Simulation summary

MoN(PF3)3(ad) → Mo(PF3)3(ad) + N(ad) on β-Mo2N(001) (Mo/N-terminated) by harmonic transition-state theory on RPBE//rev-vdW-DF2 (remark: the program warned about an electronic state) => base-10 logarithm of the forward reaction rate constant in s⁻¹ at 200 °C 13.0, base-10 logarithm of the forward reaction rate constant in s⁻¹ at 300 °C 13.1, base-10 logarithm of the forward reaction rate constant in s⁻¹ at 400 °C 13.1
TaAs [I41md], free-standing 1.17 nm thick (001) film, 8 atomic layers, unlike faces with the top one Ta-terminated, with 8.4 H atoms/nm² adsorbed in an ordered layer on the top face by DFT (r2SCAN) => relaxed d_1,2 (top layer = 1) 0.916 angstrom, relaxed d_2,3 (top layer = 1) 1.953 angstrom, relaxed d_3,4 (top layer = 1) 0.992 angstrom
clean Si(001)-2×1, strained by −1.5% in its plane, neutral As atom on Si's site, 2.29 nm² cell by r2SCAN+rVV10 (remark: this method missed its lab check; a carrier lies partly on the slab's underside; may include the trapping of the dopant's carrier) => segregation energy from the ninth atomic layer to the top atomic layer (negative if favourable) -1.39 eV, segregation energy from the ninth atomic layer to the second atomic layer, negative if favorable -0.36 eV, surface segregation energy from the 9th to the 3rd atomic layer (between dimer rows), negative if favored -0.09 eV, surface segregation energy from the 9th to the 3rd atomic layer (below a dimer row), negative if favored -0.34 eV, ΔE_seg, 9th-to-4th-layer inter-row site, negative = favorable -0.14 eV, surface segregation energy from the 9th to the 4th atomic layer (below a dimer row), negative if favored -0.40 eV
unmodified MgO (100) surface, ordered monolayer of the carboxylic acid C5H10O2 (R-COOH → RCOO* + H*, R = butyl, H* on a surface anion), 3.79 molecules per nm², 1 per cell by optB88-vdW on rev-vdW-DF2 geometries (remark: this kind of calculation missed its lab check; such changes were mostly too negative) => work function shift ΔΦ on coating (vacuum-level step, excluding band bending) 0.90 eV
gaseous Zn(NMe2), name: (dimethylamido)zinc by binary-encounter-Bethe (BEB) theory on G0W0 levels//ωB97X-D3(BJ) (remark: not checked against measurements) => k_iz (Maxwellian, T_e = 2 eV) 7.3e-16 m³/s, k_iz (Maxwellian, T_e = 3 eV) 4.1e-15 m³/s, k_iz (Maxwellian, T_e = 5 eV) 2e-14 m³/s, k_iz (Maxwellian, T_e = 10 eV) 9e-14 m³/s
wurtzite GaN [No. 186], complex of Li substituting for Ga and Zn substituting for Ga (Li_Ga–Zn_Ga), net spin 2 μB at charge -1 and 1 μB at charge -2 by DFT (r2SCAN) (remark: the pair isn't bound at some charges; such values missed their lab check) => structural relaxation energy of the q = -1 state from the atomic positions of the q = -2 state 0.20 eV, Huang–Rhys factor on the q = -1 potential energy surface, starting from the q = -2 structure 3.3, effective harmonic phonon energy of the q = -1 potential energy curve in the -1/-2 configuration coordinate diagram 31 meV, structural relaxation energy of the q = -2 state from the atomic positions of the q = -1 state 0.23 eV, Huang–Rhys factor on the q = -2 potential energy surface, starting from the q = -1 structure 3.8, effective harmonic phonon energy of the q = -2 potential energy curve in the -1/-2 configuration coordinate diagram 40 meV
AlN (P63mc) at a doping level of 1.3×10²¹ cm⁻³ (2.78% substitution of N by Te), periodic array of neutral dopants, at the undoped r2SCAN lattice, site symmetry m, no spin-orbit coupling by HSE06 on r2SCAN geometries (remark: not checked against measurements) => doped-to-undoped conduction band velocity ratio at the filling level for one electron per dopant, corrected for supercell band folding 0.85, fraction of spectral weight remaining in the unfolded conduction band at the one-electron-per-dopant filling level 57 %, fraction of conduction-band weight on tellurium at the level one electron per dopant would fill to 2.0 %, projected weight of the undoped conduction band on the atom to be replaced, at the level one electron per dopant would reach 0.8 %
pristine (100) facet of Cu, ordered monolayer of the phosphonic acid C11H26NO3P (R-PO(OH)2 → RPO3H* + ½ H2, R = 11-aminoundecyl), 5.26 molecules per nm², 2 per cell by r2SCAN+rVV10 on rev-vdW-DF2 geometries (remark: this kind of calculation missed its lab check; such changes were mostly too negative; a proton has passed between the heads, so the equation gives their average form) => work-function modification Δϕ due to the coating -1.01 eV
Hf(NMe2)4 adsorbed on hydroxylated monoclinic ZrO2(001), with 7.5 bridging OH per nm², coverage 0.93 per nm², intact by HSE06-D3//r2SCAN+rVV10 (remark: not checked against measurements; at best metastable, as a reacted form is lower in r2SCAN+rVV10) => adsorbate binding energy E_b (more negative = stronger binding) -2.41 eV
detachment of the CCHCHCHCH ring from Rh(cyclo[CCHCHCHCH])(CH2CHCHCH2)* on Rh(100), with the ring and Rh(CH2CHCHCH2) both remaining adsorbed by rev-vdW-DF2 (remark: this method missed its lab check; an adsorbate's ring lies on the surface, and has nearly left its metal) => E_TS − E_IS, with the adsorbed reactant as initial state 0.82 eV
silicon (100) surface (2×1) whose dimers each carry one hydrogen atom and one OH group, with all the groups on the same side of the row, F atom (in F2Si; bonded to Si; one of 2 alike) of reacted SiF2 (turned into F2HOSi (with OH from the slab, on Si)), coverage 0.85 per nm² by r2SCAN ΔSCF on r2SCAN+rVV10 geometries (remark: not checked against measurements; the surface is metastable, as it has a lower form; other products may be lower) => F 1s binding energy minus that of F bonded to Si in gaseous SiF2 -2.47 eV, initial-state contribution to the fluorine 1s chemical shift from fluorine bonded to silicon in SiF2 vapour -0.74 eV, final-state component ΔE_final of the F 1s shift from F bonded to Si in SiF2 gas -1.73 eV
MoCl5 on clean AlN(10-10), coverage 1.08 per nm², intact by HSE06-D3//r2SCAN+rVV10 (remark: not checked against measurements; partly dissociated, with a bond stretched by over 18%; at best metastable, as a reacted form is lower in r2SCAN+rVV10) => adsorbate binding energy E_b (more negative = stronger binding) -6.61 eV
bare θ-TaN(0001), ending in Ta, ordered monolayer of the carboxylic acid C13H26O2 (R-COOH → RCOO* + ½ H2, R = dodecyl), 3.84 molecules per nm², 2 per cell by r2SCAN+rVV10 on rev-vdW-DF2 geometries (remark: not checked against measurements; the uncoated surface has a lower, rebuilt form; a carboxylate has bent over, and binds through its carbon too) => reaction energy per molecule relative to the uncoated surface and gas-phase molecules (negative = favorable) -4.44 eV
amorphous HfO2 with 6.7 OH groups/nm², surface Hf atom (bonded to 7 O, and to Cl of the adsorbate; 3.6 Å below the adsorbate-free surface's top heavy atom) beside intact adsorbed WCl6, coverage 0.84 per nm² by PBEsol ΔSCF on r2SCAN+rVV10 geometries (remark: its lab check passed, but had no case like this; one small patch, and a learned potential made the glass; at best metastable, as a reacted form is lower; a bond of the surface opens; less sure for a transition metal in a compound) => Hf 4f7/2 core-level shift with respect to the substrate line 0.37 eV
S diffusion along the coincidence interface of Cu(111) with Al-terminated α-Al2O3(0001), matched at 13:4 surface cells, rotated by 13.9°, Al2O3 strained by -4.2% and -4.2% by DFT (r2SCAN) (remark: this method missed its lab check; an idealized interface; metastable, as the host can rebuild around the defect; the cell's two interfaces act on each other across the thin layer) => S interstitial(cy) migration barrier along [-101] 0.70 eV, S interstitial(cy) migration barrier along [1-21] 0.70 eV
amorphous Ga-Zn oxide (Ga:Zn = 5:1), O atom (neighbours Ga at 1.83 Å (which has 4 O), Ga at 1.87 Å (4 O), Ga at 1.99 Å (5 O)), defect-free, quenched sample 4, 1 eV broadening, energy scale calibrated to ZnO's measured peak by r2SCAN with a full core hole (remark: not checked against measurements; a learned potential made the glass) => O K-edge absorption cross section at the 1st of 4 peaks 1.05 Mb, O K-edge absorption cross section at the 2nd of 4 peaks 1.01 Mb, peak absorption cross section σ_peak at the oxygen K edge (3rd peak out of 4) 0.76 Mb, σ_abs at the 4th of 4 O K-edge maxima 0.44 Mb
a-SiO2 (4.1 F/nm²), C atom (bonded to 3 C and Hf; one of 2 alike) of intact adsorbed Hf(MeCp)2Me(OMe), coverage 0.69 per nm² by HSE06 ΔSCF on r2SCAN+rVV10 geometries (remark: not checked against measurements; one small patch, and a learned potential made the glass; the surface is metastable, as it has a lower form; partly dissociated, with a bond stretched by over 18%) => core-level C 1s binding-energy shift (relative to C bonded to 3 C and Hf in gaseous Hf(MeCp)2Me(OMe)) 0.55 eV
the gas-phase ligand exchange Pt(MeCp)(CH3)3 + Al(C2H5)3 → Pt(C2H5)(MeCp)(CH3)2 + Al(C2H5)2(CH3) by transition-state theory with Eckart tunneling on r2SCAN-D4//ωB97X-D3(BJ) (remark: not checked against measurements; a lower saddle may exist) => log₁₀ of the second-order rate constant (cm³ molecule⁻¹ s⁻¹) in the infinite-pressure limit at 100 °C -25.9, log₁₀ of the second-order rate constant (cm³ molecule⁻¹ s⁻¹) in the infinite-pressure limit at 200 °C -24.1, log₁₀ of the second-order rate constant (cm³ molecule⁻¹ s⁻¹) in the infinite-pressure limit at 300 °C -22.9, log₁₀ of the second-order rate constant (cm³ molecule⁻¹ s⁻¹) in the infinite-pressure limit at 400 °C -22.0
gas-phase dissociative ionization e⁻ + AlMe(NMe2) → AlMe + NMe2⁺ (rearranged) + 2 e⁻ by r2SCAN-D4//ωB97X-D3(BJ) (remark: not checked against measurements) => thermochemical reaction threshold ΔE(0 K) 8.49 eV
single Cu adatom at a type-A step edge (square microfacet) of Ag(111) by DFT (PBEsol) (remark: the same calculation in r2SCAN+rVV10 missed its lab check on barriers) => migration barrier on the upper terrace, by hopping 0.090 eV, E_d for hopping along the lower side of the step edge 0.432 eV, step-descent barrier by hopping, from the upper step edge 0.535 eV, Ehrlich-Schwoebel (ES) barrier, hopping mechanism, as descent saddle minus terrace saddle 0.440 eV, step-down diffusion barrier via atomic exchange, relative to the upper-edge site 0.307 eV, saddle-point energy for step descent by exchange relative to the terrace-diffusion saddle point 0.211 eV
bare rutile SnO2(110), F atom (in F5Mo; bonded to Mo; F-Mo 1.85 Å) of reacted MoF6 (split into F5Mo (on O and Sn) and F (on Sn)), coverage 0.78 per nm² by r2SCAN ΔSCF on r2SCAN+rVV10 geometries (remark: not checked against measurements; other products may be lower) => initial-state contribution to the fluorine 1s chemical shift from fluorine bonded to molybdenum in MoF6 vapour -0.30 eV
the gas-phase protolysis VOCl3 + HI → VOCl2I + HCl by ωB97X-D3(BJ) => S(products) − S(reactants) at 298 K and 1 bar 8.0 J/(mol K), ΣZPE(products) − ΣZPE(reactants) 1.8 kJ/mol
near-interface Si dangling bond with two O and one Si back-bonds at SiO2 on Si(110), 1.4 Å into the amorphous SiO2 from interface 1, total charge 0, reaction: Si-H + NH3 → Si-NH2 + H2 by hybrid DFT (HSE06) (remark: one path at one site in one model; an end point may not be fully relaxed; more than one step, with one saddle converged; the path dips below its start; not checked against measurements) => activation barrier in the forward direction 0.85 eV
a-In–Ga–Zn–O with cation ratio In:Ga:Zn = 4:1:1, O atom (bonded to 3 In and 1 Ga at 1.95 to 2.20 Å), defect-free, quenched sample 5 by HSE06 on r2SCAN geometries (remark: such values missed their lab check; a learned potential made the glass) => NQCC C_Q for ¹⁷O 2.95 MHz